First-principles data

[r2SCAN+rVV10] vacuum-separated HfO2 (-111) slab containing 6 cation layers and constructed from the monoclinic structure (space group P21/c), adsorbate-free, 1 Mg substituted for Hf and 1 O removed per 44 Å² cell, Mg one cation layer below the outermost (remark: not checked against measurements; includes a move of the O vacancy to the surface): solution energy of magnesium for host + rock-salt MgO → Mg-doped host + monoclinic HfO2 = 1.430 eV per Mg, doping-induced change in the vacuum level difference (dopant-side surface minus opposite surface) = -0.76 eV
[r2SCAN+rVV10] vacuum-separated ZrO2 (001) slab containing 6 cation layers and constructed from the monoclinic structure (space group P21/c), 2×1, bare, 1 Mg for Zr and 1 O vacancy per cell (54 Å²), dopants in the cation layer just beneath the outermost one (remark: not checked against measurements): solution energy of magnesium for host + rock-salt MgO → Mg-doped host + monoclinic ZrO2 = 1.000 eV per Mg, doping-induced change in the vacuum level difference (dopant-side surface minus opposite surface) = -0.12 eV